{"formula": "tetragonal YScNb2O8", "sg": "I-4", "xc": "GGA-PBEsol", "remark": "doubtful: the cell and its end members may not have kept one structure", "enthalpy of mixing ΔH_mix from the I41/a end members YNbO4 and ScNbO4 [meV atom⁻¹]": 13.07}